MgAl2O4 spinel, Lu_{Mg} defect, 1 in 8
functional: DFT-r2SCAN
a-axis lattice constant: 8.158 Å
mean dopant-site bond length (CN = 4): 2.051 Å
relative change in volume per atom: 2.747 %

La4Zn3Bi8 (Fmm2)
functional: DFT-PBEsol
a-axis lattice constant: 9.190 Å
b: 9.190 Å
c: 20.05 Å